DFT results

Compound  Symmetry  Case  Method  Remark  Result
gas-phase dissociative ionization e⁻ + ZnEt(OtBu) → Zn(OtBu)⁺ + C2H5 + 2 e⁻  -  -  B2GP-PLYP-D3(BJ)//ωB97X-D3(BJ)  not checked against measurements  thermochemical onset at 0 K 10.89 eV
amorphous Si3N4 surface with 4.3 NH2 nm⁻² and 4.3 NH nm⁻²  -  reaction N-H* + WF6 → N-WF5* + HF at a full inhibitor layer of acetylacetone (enol) (bound by Hacac + NH2* → C5H7O2* + NH3; 3.4 per nm²), less one molecule per cell,, 1.16 nm² cell, gas at 10 Pa  transition-state theory on rev-vdW-DF2//r2SCAN+rVV10  not checked against measurements; from a constrained structure, not a true saddle; its edge-sharing tetrahedra may be unusually reactive; one patch of a glass that a learned potential made; the slab has a lower form; with estimated vibrations  log₁₀ of the net reaction rate per surface site (s⁻¹) at 250 °C, side reactions ignored -11.5; log₁₀ of the net reaction rate per surface site (s⁻¹) at 400 °C, side reactions ignored -8.7; log₁₀ of the net reaction rate per surface site (s⁻¹) at 550 °C, side reactions ignored -6.9
HfZrO4  Pc  interstitial H, polar orthorhombic phase, Hf and Zr in alternate (001) planes, charge -1, C1 symmetry, atom: the defect's H, with 1 Zr, 2 Hf and 5 O as neighbours  r²SCAN  -  Einstein frequency along the stiffest axis (all other atoms fixed) 1551 cm-1; middle principal Einstein frequency of the atom with the rest of the lattice held fixed 1279 cm-1; Einstein wavenumber along the softest principal axis (all other atoms fixed) 1060 cm-1
aluminum arsenide (AlAs)  -  Si_As defect, charge -1, no free-carrier scattering, 1e20 defects/cm³  PBEsol (partly with r2SCAN force constants) + T-matrix and Boltzmann transport  the same calculation in r2SCAN missed its lab check on dopants that give free carriers; the defect's scattering is probably a little low  average rate of phonon scattering by defects at 0.5 THz from bond-stiffness changes alone 0.0026 ns⁻¹; average rate of phonon scattering by defects at 1 THz from bond-stiffness changes alone 0.047 ns⁻¹; average rate of phonon scattering by defects at 1.5 THz from bond-stiffness changes alone 0.29 ns⁻¹; average rate of phonon scattering by defects at 2 THz from bond-stiffness changes alone 3.1 ns⁻¹; average rate of phonon scattering by defects at 3 THz from bond-stiffness changes alone 19 ns⁻¹; average rate of phonon scattering by defects at 4 THz from bond-stiffness changes alone 16 ns⁻¹
zinc-blende GaAs  F-43m  interstitial Al, charge +1  GGA-PBEsol  -  dNN(Al–As) 2.42 Å; bond-stretching force constant k between Al and its nearest As neighbor 6.9 eV/Å²; distance from Al to each of its 2nd to 4th closest As neighbours 2.52 Å; k_stretch(Al–As) for the 2nd–4th closest As atoms to Al 4.6 eV/Å²; dNN(Al–Ga) 2.63 Å; bond-stretching force constant k between Al and its nearest Ga neighbor 3.7 eV/Å²
monoclinic Ga2O3  -  S_O defect, charge 0, on the O site with 3 Ga at 1.84 to 1.94 Å, atom: Ga with 3 O at 1.82 to 1.85 Å and 1 S at 2.18 Å, 2.2 Å from the defect  PBEsol ΔSCF on r2SCAN geometries  such values missed their lab check, which had only other elements  Ga 2p BE shift referenced to the same crystallographic site in the pristine host 0.05 eV; Ga 2p core-level binding energy shift relative to the average over Ga sites in the perfect crystal 0.11 eV
a-In-Ga-O (cation ratio In:Ga = 1:1)  -  In atom (bonded to 5 O; 2.71 Å from the defect) at interstitial H (charge -1; as H on metal; nearest metals In at 1.9 Å, In at 2.3 Å, In at 2.7 Å, In at 3.2 Å and Ga at 3.4 Å)  LAK on r2SCAN geometries  such values missed their lab check, which had only other elements; a learned potential made the glass; usually not the lowest form at this charge  ¹¹⁵In nuclear quadrupole coupling constant (C_Q) 235 MHz
gaseous SiMe(CF3)  -  name: methyl(trifluoromethyl)silicon  r2SCAN-D4//ωB97X-D3(BJ)  not checked against measurements  ionisation energy (vertical) 9.06 eV; first adiabatic ionization energy 8.57 eV; vertical electron affinity EA_v 1.37 eV; anion vertical detachment energy 1.68 eV
free pair of neutral aluminum and tellurium atoms  -  lowest electronic state found, spin-unrestricted  scalar-relativistic r2SCAN  -  excess of α over β electrons at an interatomic distance of 1.2 Å 1; excess of α over β electrons at an interatomic distance of 1.3 Å 1; excess of α over β electrons at an interatomic distance of 1.4 Å 1; excess of α over β electrons at an interatomic distance of 1.5 Å 1; excess of α over β electrons at an interatomic distance of 1.6 Å 1; excess of α over β electrons at an interatomic distance of 1.8 Å 1
titanium aluminum nitride (TiAlN2)  I4_1/amd  fluorine trapped by the titanium vacancy  PBEsol on rescaled r2SCAN geometries  not checked against measurements; the lone vacancy reconstructs, with one Al atom moved from its own site to a site of Ti  log10 of the vacancy concentration per host atom required to trap 50% of the F at 100 °C -17.6; log10 of the vacancy concentration per host atom required to trap 50% of the F at 400 °C -9.8; log10 of the vacancy concentration per host atom required to trap 50% of the F at 800 °C -6.2
alpha-AlF3  -  Mo_i defect  r2SCAN with HSE06 band edges  a lower state may be missing; an unsure finite-size correction  zero-phonon energy for electron capture at a centre of charge +3 6.27 eV; structural relaxation energy after a defect of charge +3 captures an electron 2.14 eV; mean energy of the phonons coupled to electron capture by a center of charge +3 54 meV; lower bound on the HR factor for electron capture at charge +3 39.6; configuration-coordinate crossing-point barrier for electron capture by the +3 charge state 1.98 eV; PL FWHM (300 K, electron capture, initial charge +3) 0.91 eV
V_O+2H complex in a-InGaZnO (In:Ga:Zn = 10:1:1)  -  -  HISS  a learned potential made the glass; not checked against measurements; in r2SCAN it would probably ionise first at some sites; a larger cell would probably lower r2SCAN's barrier at most sites  site-to-site standard deviation of the lowest single-hop barrier from two metal-bound H atoms to one metal-bound H and a hydroxyl group in charge state 0 0.50 eV